Formula  Space group  System  Theory  Remark  Result
La4Y2O9  P-3m1, #164  -  DFT-PBEsol  -  long-wavelength index of refraction (isotropic average) 2.187; double refraction (ne − no) -0.029
NaSr2InI2Br4  P1  at 0.5 GPa  hybrid DFT (HSE06)  -  calculated Eg 4.1 eV
AgCu3Al4  Cmmm, #65  -  vdW-DF3-opt1  doubtful: it includes the strain energy of another functional's geometry  E_f -0.1 eV/atom
ordered Ga0.4Al0.2In0.4N  R3m, #160  -  DFT-PBEsol  -  calculated Eg 0.4 eV
Sc4HfTaCo6  I4/mmm, #139  -  vdW-DF2  -  DOS near EF (about ±0.4 eV) 0.715 states/eV per atom; spin polarisation near the Fermi level 13.28 %; largest on-site spin moment 0.713 Bohr magnetons
2H-GaS  -  [1-100], [0001] shear strain component = +2.4%  rVV10  -  lowest ω_opt(Γ) (< 0 if imaginary) 22.27 cm-1
KAgC2  P4/mmm  -  hybrid DFT (HSE06)  -  calculated Eg 3.3 eV
ZnNiGaAl  P4mm  -  hybrid DFT (HSE06)  -  E_f -0.2 eV/atom